Computed values

Compound	Theory	Remark	Grain boundary energy [J/m²]
Σ13 (431)[-111] symmetric tilt grain boundary in fluorite CoSi2	RPBE	not checked against measurements; may include another fault beside the boundary; a lower structure may exist	1.034
asymmetric 45.0° grain boundary (4 -4 1)/(-1 -14 10) (Σ99) in CsCl-type NiAl	RPBE	not checked against measurements	1.14